According to r²SCAN, O vacancy near the amorphous Al₂O₃/amorphous In₃GaZn₂O₈ interface (0.4 Å into the a-Al₂O₃ from interface 2) (remark: one site in one model; one charge is only metastable; a nearby site is lower; a lower state of another sort isn't counted; includes a wider rearrangement of the stack; a lower structure may be missing; the same calculation in HSE06 missed its lab check) has an Et − Ev (+2/+1), a-In₃GaZn₂O₈ of 2.43 eV and an Et − Ev (+2/0), a-In₃GaZn₂O₈ of 1.82 eV.
At the TASK level, interstitial hydrogen near the interface between amorphous HfO₂ and the underlying amorphous In₃GaZn₂O₈ (site in a-HfO₂ at 0.1 Å from interface no. 2, bound to 1 O in the +1 state and to 1 Hf plus 1 In in the -1 state) (remark: one site in one model; one charge is only metastable; the same calculation in HSE06 missed its lab check) shows an Et − Ev (+1/0), a-In₃GaZn₂O₈ of 4.80 eV.